Calculated properties

Cu4As (space group I4/m, no. 87), +2.4% uniaxial strain along [110], other dimensions held by HSE06 -> density of states within about 0.2 eV of the Fermi level 0.245 states/eV per atom, energy relative to the unstrained cell 3.515 meV/atom, uniaxial stress, positive in tension 3.442 GPa